Computed values

According to PBE0-D3(BJ), the gas-phase reaction Zr(iBu)(NMe2)3 → Zr(NMe2)3 + iBu has a Zr-C distance to the leaving ligand in the reactant of 2.270 Å, a total Wiberg-Mayer bond order to the leaving ligand of 0.77, a relaxed force constant of the bond that breaks of 158 N/m, a Bader charge on the leaving ligand in the reactant of -0.59 e and an electronic dissociation energy to unrelaxed fragments of 341 kJ/mol.
At the PBE0-D3(BJ) level, the gas-phase reaction Zr(CH2SiMe3)Cl3 → ZrCl3 + CH2SiMe3 shows a Zr-C distance to the leaving ligand in the reactant of 2.150 Å, a total Wiberg-Mayer bond order to the leaving ligand of 0.95, a relaxed force constant of the bond that breaks of 209 N/m, a Bader charge on the leaving ligand in the reactant of -0.44 e and an electronic dissociation energy to unrelaxed fragments of 365 kJ/mol.
According to PBE0-D3(BJ), the gas-phase reaction Zr(iPr)Cl3 → ZrCl3 + iPr has a Zr-C distance to the leaving ligand in the reactant of 2.175 Å, a total Wiberg-Mayer bond order to the leaving ligand of 0.89, a relaxed force constant of the bond that breaks of 195 N/m, a Bader charge on the leaving ligand in the reactant of -0.40 e and an electronic dissociation energy to unrelaxed fragments of 303 kJ/mol.